PBEsol predicts that the (11-20) ordered Hf0.5Zr0.5 surface [P-6m2, hexagonal] (t_film = 7.9 Å) has an average nearest-neighbor distance of 2.997 Å, a geometric slab thickness excluding atomic radii of 6.089 Å and a shortest interatomic distance of 2.971 Å.

PBEsol gives the (100) surface of η2-AlCu [C2/m] (13.7 Å film) an average nearest-neighbor distance of 2.448 Å, a geometric slab thickness excluding atomic radii of 12.20 Å and a shortest interatomic distance of 2.399 Å.

PBE+D3(BJ) gives a 2D sheet of BiInSb2Te6 [Cm, monoclinic] (2-layer slab) an average nearest-neighbor distance of 2.997 Å, a vertical distance between the top and bottom atoms of 17.44 Å and a mean spacing of neighbouring layers of 10.02 Å.

r2SCAN predicts that the (11-20) ScGa3C3 surface [P-6m2, hexagonal] (t_film = 8.6 Å) has an average nearest-neighbor distance of 2.005 Å, a geometric slab thickness excluding atomic radii of 6.906 Å and a shortest interatomic distance of 1.849 Å.

r2SCAN predicts that the (100) ordered MgSe0.4Te0.6 surface [C2/m, monoclinic] (t_film = 18.3 Å) has an average nearest-neighbor distance of 2.738 Å, a geometric slab thickness excluding atomic radii of 17.73 Å and a shortest interatomic distance of 2.534 Å.

PBEsol gives a (11-20)-oriented slab of TaN (t ≈ 9 Å, outermost Ta atoms replaced with V) an average nearest-neighbor distance of 2.098 Å, a vertical distance between the top and bottom atoms of 6.906 Å and a nearest-neighbour distance from a substitution site to the rest of the slab of 1.958 Å.

PBEsol predicts that the (001) B20 RhGe surface (t_film = 7.3 Å) has an average nearest-neighbor distance of 2.473 Å, a geometric slab thickness excluding atomic radii of 5.526 Å and a shortest interatomic distance of 2.449 Å.

LDA predicts that the (11-20) NiPt surface [R-3m, rhombohedral] (t_film = 6.7 Å) has an average nearest-neighbor distance of 2.483 Å, a geometric slab thickness excluding atomic radii of 5.195 Å and a shortest interatomic distance of 2.409 Å.

LDA gives the (100) TiNb2Al9 surface [C2/m, monoclinic] (t_film = 20.4 Å) an average nearest-neighbor distance of 2.659 Å, a geometric slab thickness excluding atomic radii of 18.54 Å and a shortest interatomic distance of 2.593 Å.

PBEsol gives the (001) surface of RuCoAl [Cmcm] (6.4 Å film) an average nearest-neighbor distance of 2.436 Å, a geometric slab thickness excluding atomic radii of 4.723 Å and a shortest interatomic distance of 2.336 Å.

PBE gives the (100) surface of PrSbTe [P4/nmm] (4.4 Å film) an average nearest-neighbor distance of 3.034 Å, a geometric slab thickness excluding atomic radii of 3.741 Å and a shortest interatomic distance of 2.945 Å.

PBEsol gives the (11-20) surface of NaGdSSe [R3m] (4.1 Å film) an average nearest-neighbor distance of 2.642 Å, a geometric slab thickness excluding atomic radii of 2.423 Å and a shortest interatomic distance of 2.559 Å.

PBEsol gives the (100) Ti2Pt2AlAs surface [Pmn2_1, orthorhombic] (t_film = 3.9 Å) an average nearest-neighbor distance of 2.516 Å, a geometric slab thickness excluding atomic radii of 2.957 Å and a shortest interatomic distance of 2.421 Å.

r2SCAN predicts that the (010) LuScAlN3 surface [Imm2, orthorhombic] (t_film = 4.5 Å) has an average nearest-neighbor distance of 2.104 Å, a geometric slab thickness excluding atomic radii of 2.533 Å and a shortest interatomic distance of 2.008 Å.

PBEsol predicts that a (110)-oriented slab of VPtSi (~8 Å thick, indexed on the ordered crystal's axes, outermost Si replaced by Pb) has an average nearest-neighbor distance of 2.473 Å, a vertical distance between the top and bottom atoms of 7.379 Å and a nearest-neighbour distance from a substitution site to the rest of the slab of 2.787 Å.

PBEsol predicts that the (11-20) surface of InGaAl2P4 [P3m1] (5.9 Å film) has an average nearest-neighbor distance of 2.356 Å, a geometric slab thickness excluding atomic radii of 4.603 Å and a shortest interatomic distance of 2.296 Å.